Compound, Symmetry, Case, Theory, Strain energy [meV/atom], "Average in-plane normal stress (+ tensile, − compressive) [GPa]"
MgCd2Te3, P3m1, +1% biaxial strain in the (0001) plane, PBEsol, 1.311, 0.682
Zn2STe, P-4m2, -1% biaxial strain in the (001) plane, Stillinger-Weber (force field), 1.972, -1.349
Fe-Co-Pt-Ni compound FeCoPtNi, Pmmm, -2.4% biaxial strain in the (010) plane, PET-OMat-S (machine-learned potential), 11.06, -6.000
gallium aluminum phosphide (GaAl2P3), P3m1, -1% biaxial strain in the (11-20) plane, GFN1-xTB (tight binding), 1.804, -1.398